Computed values

Compound  Symmetry  Case  Functional  Remark  Maximum local spin moment [μB]  experiment
VTi3O8  P2/m  -  r²SCAN+D3(BJ)  -  0.868  -
Co2CuAs2O8(001) slab  P-1  film thickness 6.2 Å  DFT-r2SCAN  -  2.594  -
VRbOBr4  C2  neutral Br_{i}, supercell of 28 atoms  r²SCAN+D3(BJ)  doubtful: differences from other cells or methods may come from unequal k-meshes, smearings or other settings  0.632  -
Ni3Fr2S4(110) slab  Fmmm  film thickness 7.6 Å  DFT-HSE06  -  0.805  -
FeCa2O3Br  P4/nmm  sheet, 1-layer  HSE06+D3(BJ)  not the ground state  4.028  -
cuprite (Cu2O)  -  Sb_{Cu}, substituted fraction x = 1/16  DFT-r2SCAN  -  0.225  -
FeCuCa2O3Se(100) slab  P4/nmm  film thickness 9.5 Å  HSE03  -  4.041  -
GeSb4S7  P21/m  P_{S} (site 6 of 7), substituted fraction x = 1/28  vdW-DF2  -  0.167  -
In8Al15GeP24  R3  -  r²SCAN+D3(BJ)-ATM  -  0.145  -
Mn5MgO8  I-4m2  -  DFT (LDA)  not the ground state; doubtful: the moment doesn't fit the electron count, so bands are partly filled on this k-mesh  4.402  -
AlMn  Pm-3m  -  optB86b-vdW  doubtful: the result may owe much to the strain of another method's geometry  1.998  AlMn (τ, P4/mmm): ordered moment = 1.94 μB (for Mn)
VCsSSe2  P-1  -  DFT-HSE06  -  1.250  -